Calculated properties

Task: estimate the HSE06 ΔSCF on r²SCAN+rVV10 geometries result for a surface Hf atom (bonded to 6 O, and to N of the adsorbate; 3.2 Å below the adsorbate-free surface's top heavy atom) beside intact adsorbed HNMe2 on amorphous HfO₂ with 6.7 OH groups/nm² (at a coverage of 0.84/nm²) (remark: its lab check passed, but had no case like this; one small patch, and a learned potential made the glass; less sure for a transition metal in a compound).
Answer: ΔBE(Hf 4f7/2) vs. the substrate peak 0.20 eV